DFT results

Q: What does SevenNet-l3i5 (machine-learned potential) give for CuPt3Mn in Cmcm, no. 63 (remark: not the ground state)?
A: The lowest Γ-point phonon frequency excluding acoustic modes (imaginary reported as negative) is 69.07 cm⁻¹.

Q: What does DFT-PBEsol give for InTi5 in Amm2, no. 38?
A: The volume per atom is 17.3 A^3/atom.

Task: estimate the DFT-PBEsol result for Pt2ScY(110) in Fm-3m, no. 225 (7.1 Å thin film).
Answer: E_surf 1.20 J/m²

Q: What does DFT (r2SCAN) give for a neutral S monovacancy (site 4 of 6) in Zr2Hf3S6Te4 in P1, no. 1 (30-atom host supercell)?
A: The near-Fermi-level density of states (DOS, window half-width ≈ 0.4 eV) is 0.376 states/eV per atom.

Task: estimate the DFT (r2SCAN) result for the (110) surface of K2Pd3Se4 in Fmmm (5.5 Å film).
Answer: mean nearest-neighbour distance 2.625 Å, film thickness measured between the outermost atomic centers 4.846 Å and shortest nearest-neighbor distance 2.368 Å

Q: What does DFT (r2SCAN) give for substitutional Pd on the Lu site in VLuO4 in C2/c, no. 15 (substituted fraction x = 1/4)?
A: The computed energy gap between occupied and unoccupied states is 0.585 eV.

Task: estimate the DFT-PBEsol result for a neutral Te monovacancy (site 5 of 6) in a sheet of Bi5SbSe3Te6 (30-atom cell, chemical potentials of the pure elements).
Answer: formation energy 1.56 eV

Q: What does DFT-PBEsol give for CaSrBa2(11-20) in R3m, no. 160 (4.2 Å thin film)?
A: The vacuum work function is 2.47 eV.